First-principles data

1. reaction Ru(Me-amd)2* + H* → Ru(Me-amd)* + HMe-amd* on Ru(10-15), HMe-amd: N,N'-dimethylacetamidine, Me-amd: N,N'-dimethylacetamidinate: harmonic transition-state theory on RPBE//rev-vdW-DF2 (remark: the barrier may be far too high, as the path may not begin at the reactant's lowest pose) common logarithm of the rate constant of the forward reaction in s⁻¹ per site, at 200 °C and unit coverages -0.8, common logarithm of the rate constant of the forward reaction in s⁻¹ per site, at 300 °C and unit coverages 1.8, common logarithm of the rate constant of the forward reaction in s⁻¹ per site, at 400 °C and unit coverages 3.5
2. SiBr₂* → SiBr* + Br* on Mo(111): harmonic transition-state theory on rev-vdW-DF2 (remark: this method missed its lab check on barriers; a reactant or product has no intact minimum; further bonds break past the saddle) 200 °C forward rate constant, log10(k/s⁻¹) 12.2, 300 °C forward rate constant, log10(k/s⁻¹) 12.3, 400 °C forward rate constant, log10(k/s⁻¹) 12.3, base-10 logarithm of the reactive sticking coefficient at 300 °C 0.0